DFT results

HSE06 at r²SCAN's lattice predicts that the complex formed by zinc on the gallium site and a beryllium interstitial defect (Zn_Ga–Beᵢ) in GaN (charge state +1, Cs symmetry) has an average Be–N bond length over 2 bonds to the defect Be of 1.656 angstrom.